Computed values

Formula, Space group, System, Method, Remark, Result
Cs2RbGaF6, C2/m, -, DFT-PBEsol, -, mean electron mass 0.45 m_e
Cu2GeS2Se, Imm2, -, DFT-HSE06, doubtful, calculated smallest direct gap 0.749 eV
SnZnS2, C2, -, DFT-PBEsol, -, static permittivity 19
NbWC, P4/nmm, -, DFT-r2SCAN, -, lattice constant a 3.211 Å; lattice constant c 7.626 Å; density 12.20 g/cm³; mean distance to the nearest neighbour 2.101 Å
hexagonal iron telluride, P6_3/mmc, -, r2SCAN-L, -, net moment 1.2 μB/atom
CsCuS, Cmcm, -, PET-OMat-S (machine-learned potential), -, shear modulus (Hill average) 7.08 GPa; Young's modulus (Hill average) 18.42 GPa; Poisson's ratio (Hill average) 0.302; longitudinal speed of sound in a polycrystal 2.607 km/s; transverse speed of sound in a polycrystal 1.388 km/s; elastic Debye temperature 141.9 K
Zr3Ag2AuAl3, P-62m, -, DFT-r2SCAN, -, density 7.594 g/cm³; mean distance to the nearest neighbour 2.761 Å; lattice constant a 7.500 Å; lattice constant c 3.444 Å; mean distance from the Ag site to its 9 nearest neighbours 2.854 Å
Y2CuGa, Fm-3m, -, DFT-r2SCAN, -, lattice constant a 7.058 Å; density 5.876 g/cm³; mean distance to the nearest neighbour 3.056 Å
CaOCl, C2/m, -, PBEsol+D3, -, energy of formation -2.5 eV/atom
Fr2LuAgBr6, Fm-3m, +1.5% uniaxial strain along [110], TASK, -, calculated smallest direct gap 5.064 eV
Al5PN2Sb2, Imm2, -, optB86b-vdW, -, calculated band gap 0.0 eV
BaZn4Ge2Si, P4/mmm, -, DFT-r2SCAN, -, resistivity from phonons at 300 K (in the basal plane) 42.31 μΩ cm; resistivity from phonons at 300 K (along c) 49.00 μΩ cm; electron-phonon coupling constant λ 0.496; electrons' mean free path at 300 K 6.237 nm
ZnZr3N4, I4/mmm, on the lattice of MgZr3N4, DFT-HSE06, -, density of states within about 0.2 eV of the Fermi level 0.206 states/eV per atom
Pt2ZrS4Te2, P3m1, -, r2SCAN+rVV10, -, lowest optical phonon at the zone centre (negative if imaginary) 24.51 cm⁻¹
Ru5Pt, P-6m2, -, DFT-HSE06, -, density of states within about 0.2 eV of the Fermi level 0.733 states/eV per atom
LuInGa2N4, I-4, -, DFT-PBEsol, without LO-TO splitting, top optical phonon 623 cm-1